First-principles data

| formula | space group | system | theory | remark | result |
|---|---|---|---|---|---|
| Ni2CuIn | P4/mmm | - | r2SCAN | - | resistivity ρ at 300 K 7.7 uOhm cm |
| Mg3Sr2AsP7 | Cm | - | HSE06 | - | calculated band gap 1.52 eV |
| YLiS2 | I41/amd | - | HSE06 | - | calculated E_g (direct) 2.949 eV |
| AlIn2GaO6 | P-6m2 | - | vdW-DF3-opt1 | - | harmonic mean of the directional hole effective masses 1.812 m0 |
| In2RaH6 | R3m | - | PBEsol | - | lowest zone-centre optic mode frequency (negative when imaginary) -334.8 cm-1; ⟨ε_∞⟩ 4.330; long-wavelength index of refraction (isotropic average) 2.081; double refraction (n_e − n_o) -0.090 |
| Ba2NaKBr6 | R3 | ε_biax = -1.5% in the (0001) plane | GW (G0W0 from r²SCAN) | - | calculated band gap 7.21 eV |
| Al2In3As3Sb2 | R3m | ε_biax = +3% in the (10-10) plane | HSE12s+SOC | - | mean atomic volume 29.8 A^3/atom |
| AlIrY | P-62m | - | vdW-DF-C09 | - | formation energy -0.92 eV per atom |
| Pt3Mo | Pm-3m | in the CrPt3 lattice | r2SCAN | - | N(E) within ~0.2 eV of E_F 0.696 states/eV per atom; average v_F 4.141 10⁵ m/s; degree of spin polarisation around E_F 62.98 %; highest spin moment of any atom 1.607 μ_B |
| ZnAgIn2 | P4mm | - | PET-MAD-S 1.6 (machine-learned potential) | doubtful: the cell is unstable against strain in DFT | elastic modulus C11 59.68 GPa; elastic modulus C12 51.74 GPa; elastic modulus C13 42.02 GPa; elastic modulus C33 67.48 GPa; elastic modulus C44 -16.96 GPa |
| BaGeAs2O8 | C2/m | -1% biaxial strain in the (001) plane | LDA | - | calculated E_g (direct) 3.262 eV |
| GaIn3AsSb3 | R3m | - | PET-OMat-S (machine-learned potential) | without LO-TO splitting | highest optical phonon frequency at Γ 196 cm-1 |
| Ni3IrY2 | R-3m | - | PET-OMat-S (machine-learned potential) | - | mean atomic volume 16.0 A^3/atom |
| AlIn2Sc3N6 | Amm2 | - | PBEsol | - | lowest zone-centre optic mode frequency (negative when imaginary) -136.2 cm-1 |
| 2H-CrS2 | - | - | rVV10 | - | calculated band gap 0.43 eV |
| In2Hf2N | R-3m | - | HSE06 | - | mean atomic volume 18.7 A^3/atom |